Computed values

lead manganite in P2/c, No. 13 was studied in r2SCAN+U+rVV10, where its ρλ along the worst axis equals 113 ×10⁻¹⁶ Ω m² and its degree of spin polarization of the current equals 96 %. Ba4Sb2SiS11 in Cmc21 was studied in r2SCAN+rVV10, where its energy above the convex hull equals 0.0 meV atom⁻¹, its cohesion energy equals 4.39 eV per atom, its ρ_calc equals 4.15 g cm⁻³ and its energy of formation including the spin-orbit interaction equals -1.434 eV per atom. NiZrHf in Cm, No. 8 was studied in DFT (r2SCAN), where its average volume per atom equals 18.5 Å³/atom. Within r2SCAN shifted to the HSE06 gap, HZO in Cmmm, No. 65 is found to have a refractive index for 589 nm light polarised parallel to the a-axis of 2.04, a b-axis refractive index at 589 nm of 2.04 and a refractive index at 589 nm for light polarized along c of 2.15. BaCu2Ga2 in C2/c was studied in DFT (r2SCAN), where its optical dielectric constant (real part, 633 nm) equals -2.3 and its ε_2 at 633 nm equals 17. Within DFT (r2SCAN), Al3In2Au8 in Cmmm, No. 65 is found to have an Au–Al nearest-neighbor distance of 2.58 Å and an Au–In nearest-neighbor distance of 2.83 Å. Within DFT (r2SCAN), TaPt6In in P4/mmm is found to have a reflectance at 450 nm of 66 %, a reflectance at 550 nm of 59 %, a reflectance at 633 nm of 59 % and a reflectance at 650 nm of 59 %. NpSr2Rb3Te6 in C2/m, No. 12 was studied in r2SCAN+rVV10, where its formation enthalpy equals -1.44 eV per atom. Sn3RhY3Ge2 in P-62m, No. 189 was studied in DFT (r2SCAN), where its ρ_calc equals 7.11 g cm⁻³. Within r2SCAN+rVV10, C5H6N4O5 in P2_1/c, No. 14 is found to have a number of electrons in occupied 2p states per N atom of 2.6 and a band center ε_2p − E_VBM of occupied N states of -6.78 eV. Within r2SCAN+rVV10, Sr2SeS in P4/mmm, No. 123 is found to have a shear modulus G of 33.3 GPa, an elastic modulus of 81.8 GPa, a Poisson coefficient of 0.23, a ρ_calc of 4.12 g cm⁻³, a bulk modulus (K) of 50.2 GPa and an A^U of 0.63. Mo2FePt in Pmmm was studied in DFT (r2SCAN), where its distance between nearest molybdenum atoms equals 2.52 Å, its distance between nearest iron atoms equals 2.70 Å and its distance between nearest platinum atoms equals 2.70 Å.